CaCo2Ga9 (P6/mmm) by r2SCAN => spectral reflectance R(λ) at 450 nm 58 %, spectral reflectance R(λ) at 550 nm 61 %, spectral reflectance R(λ) at 633 nm 60 %, spectral reflectance R(λ) at 650 nm 60 %
Ca2In4Bi3 (C2/m) by r2SCAN+rVV10 => spectral reflectance R(λ) at 450 nm 73 %, spectral reflectance R(λ) at 550 nm 71 %, spectral reflectance R(λ) at 633 nm 70 %, spectral reflectance R(λ) at 650 nm 70 %
Ru4ZnSi3 (P4/mmm) by r2SCAN => spectral reflectance R(λ) at 450 nm 43 %, spectral reflectance R(λ) at 550 nm 37 %, spectral reflectance R(λ) at 633 nm 28 %, spectral reflectance R(λ) at 650 nm 27 %
SrCaPtAg (F-43m) by r2SCAN => spectral reflectance R(λ) at 450 nm 45 %, spectral reflectance R(λ) at 550 nm 57 %, spectral reflectance R(λ) at 633 nm 60 %, spectral reflectance R(λ) at 650 nm 60 %
Ca2Cu3Ge (P63/mmc) by r2SCAN => spectral reflectance R(λ) at 450 nm 54 %, spectral reflectance R(λ) at 550 nm 49 %, spectral reflectance R(λ) at 633 nm 52 %, spectral reflectance R(λ) at 650 nm 54 %
BaLa2Cu6 (P6/mmm) by r2SCAN => spectral reflectance R(λ) at 450 nm 49 %, spectral reflectance R(λ) at 550 nm 45 %, spectral reflectance R(λ) at 633 nm 64 %, spectral reflectance R(λ) at 650 nm 66 %
CaY2ScAs4 (P2/m) by r2SCAN => spectral reflectance R(λ) at 450 nm 30 %, spectral reflectance R(λ) at 550 nm 29 %, spectral reflectance R(λ) at 633 nm 32 %, spectral reflectance R(λ) at 650 nm 33 %
PdAgAuAl (P4mm) by r2SCAN => spectral reflectance R(λ) at 450 nm 57 %, spectral reflectance R(λ) at 550 nm 70 %, spectral reflectance R(λ) at 633 nm 81 %, spectral reflectance R(λ) at 650 nm 82 %
TaVGeC (P63mc) by r2SCAN => spectral reflectance R(λ) at 450 nm 52 %, spectral reflectance R(λ) at 550 nm 49 %, spectral reflectance R(λ) at 633 nm 46 %, spectral reflectance R(λ) at 650 nm 47 %
Sc6HfZr5 (C2/m) by r2SCAN => spectral reflectance R(λ) at 450 nm 50 %, spectral reflectance R(λ) at 550 nm 51 %, spectral reflectance R(λ) at 633 nm 59 %, spectral reflectance R(λ) at 650 nm 60 %
Y2NiPtAl4 (Amm2) by r2SCAN => spectral reflectance R(λ) at 450 nm 52 %, spectral reflectance R(λ) at 550 nm 54 %, spectral reflectance R(λ) at 633 nm 56 %, spectral reflectance R(λ) at 650 nm 57 %
CaCuIn (Pnma) by r2SCAN => spectral reflectance R(λ) at 450 nm 62 %, spectral reflectance R(λ) at 550 nm 63 %, spectral reflectance R(λ) at 633 nm 63 %, spectral reflectance R(λ) at 650 nm 62 %
HfZrAg4 (P4/mmm) by r2SCAN => spectral reflectance R(λ) at 450 nm 50 %, spectral reflectance R(λ) at 550 nm 54 %, spectral reflectance R(λ) at 633 nm 55 %, spectral reflectance R(λ) at 650 nm 55 %
TaGeSi (P4/nmm) by r2SCAN => spectral reflectance R(λ) at 450 nm 48 %, spectral reflectance R(λ) at 550 nm 44 %, spectral reflectance R(λ) at 633 nm 41 %, spectral reflectance R(λ) at 650 nm 40 %
MgCrIr2 (P4/mmm) by r2SCAN => spectral reflectance R(λ) at 450 nm 58 %, spectral reflectance R(λ) at 550 nm 62 %, spectral reflectance R(λ) at 633 nm 62 %, spectral reflectance R(λ) at 650 nm 62 %
Co3Ir (P-6m2) by r2SCAN => spectral reflectance R(λ) at 450 nm 67 %, spectral reflectance R(λ) at 550 nm 68 %, spectral reflectance R(λ) at 633 nm 70 %, spectral reflectance R(λ) at 650 nm 69 %
Sc4Mg (I4/mmm) by r2SCAN => spectral reflectance R(λ) at 450 nm 48 %, spectral reflectance R(λ) at 550 nm 51 %, spectral reflectance R(λ) at 633 nm 54 %, spectral reflectance R(λ) at 650 nm 54 %
In2Ga17 (R-3m) by r2SCAN => spectral reflectance R(λ) at 450 nm 88 %, spectral reflectance R(λ) at 550 nm 89 %, spectral reflectance R(λ) at 633 nm 89 %, spectral reflectance R(λ) at 650 nm 89 %
Ba2Au3AlGe4 (P-4m2) by r2SCAN => spectral reflectance R(λ) at 450 nm 49 %, spectral reflectance R(λ) at 550 nm 49 %, spectral reflectance R(λ) at 633 nm 50 %, spectral reflectance R(λ) at 650 nm 50 %
CaPtAuGe2 (P4/nmm) by r2SCAN => spectral reflectance R(λ) at 450 nm 49 %, spectral reflectance R(λ) at 550 nm 54 %, spectral reflectance R(λ) at 633 nm 59 %, spectral reflectance R(λ) at 650 nm 59 %
Pt12AuIn3 (P4/mmm) by r2SCAN => spectral reflectance R(λ) at 450 nm 59 %, spectral reflectance R(λ) at 550 nm 65 %, spectral reflectance R(λ) at 633 nm 67 %, spectral reflectance R(λ) at 650 nm 66 %
CaPdZnGe2 (I-4m2) by r2SCAN => spectral reflectance R(λ) at 450 nm 46 %, spectral reflectance R(λ) at 550 nm 41 %, spectral reflectance R(λ) at 633 nm 44 %, spectral reflectance R(λ) at 650 nm 43 %
BaAl5 (P6/mmm) by r2SCAN => spectral reflectance R(λ) at 450 nm 73 %, spectral reflectance R(λ) at 550 nm 67 %, spectral reflectance R(λ) at 633 nm 64 %, spectral reflectance R(λ) at 650 nm 65 %
Ni2PdCu6 (P-6m2) by r2SCAN => spectral reflectance R(λ) at 450 nm 58 %, spectral reflectance R(λ) at 550 nm 65 %, spectral reflectance R(λ) at 633 nm 69 %, spectral reflectance R(λ) at 650 nm 70 %
In2Al (I4/mcm) by r2SCAN => spectral reflectance R(λ) at 450 nm 89 %, spectral reflectance R(λ) at 550 nm 89 %, spectral reflectance R(λ) at 633 nm 89 %, spectral reflectance R(λ) at 650 nm 89 %
Ni3Zn2B (C2/m) by r2SCAN => spectral reflectance R(λ) at 450 nm 46 %, spectral reflectance R(λ) at 550 nm 51 %, spectral reflectance R(λ) at 633 nm 58 %, spectral reflectance R(λ) at 650 nm 58 %
Ni6Ge2H (Fm-3m) by r2SCAN => spectral reflectance R(λ) at 450 nm 55 %, spectral reflectance R(λ) at 550 nm 64 %, spectral reflectance R(λ) at 633 nm 71 %, spectral reflectance R(λ) at 650 nm 71 %
ReGe2 (C2/m) by r2SCAN => spectral reflectance R(λ) at 450 nm 44 %, spectral reflectance R(λ) at 550 nm 40 %, spectral reflectance R(λ) at 633 nm 42 %, spectral reflectance R(λ) at 650 nm 42 %
MgAlB4 (Pbam) by r2SCAN => spectral reflectance R(λ) at 450 nm 28 %, spectral reflectance R(λ) at 550 nm 53 %, spectral reflectance R(λ) at 633 nm 63 %, spectral reflectance R(λ) at 650 nm 61 %
CaZn4Sn3 (P4/mmm) by r2SCAN => spectral reflectance R(λ) at 450 nm 64 %, spectral reflectance R(λ) at 550 nm 59 %, spectral reflectance R(λ) at 633 nm 56 %, spectral reflectance R(λ) at 650 nm 56 %
CaNi2Cu3 (P6/mmm) by r2SCAN => spectral reflectance R(λ) at 450 nm 58 %, spectral reflectance R(λ) at 550 nm 49 %, spectral reflectance R(λ) at 633 nm 57 %, spectral reflectance R(λ) at 650 nm 57 %
PdIn (C2/m) by r2SCAN => spectral reflectance R(λ) at 450 nm 55 %, spectral reflectance R(λ) at 550 nm 50 %, spectral reflectance R(λ) at 633 nm 61 %, spectral reflectance R(λ) at 650 nm 63 %